Simulation summary

S_N-Zr_Al in wurtzite aluminum nitride (P63mc, #186) (charge -1, spin 1/2, about C1 symmetry, nucleus: Al with 3 N at 1.85 to 1.87 Å and 1 S at 2.18 Å, 3.76 Å from the atom with the most spin) was studied in DD-PBE0 on HSE06 geometries (remark: the ground state is unsure; the isotropic part lacks core polarization), where its ²⁷Al isotropic hyperfine coupling constant equals 34.0 MHz and its ²⁷Al anisotropic hyperfine constant b (A∥ = a + 2b) equals 2.46 MHz.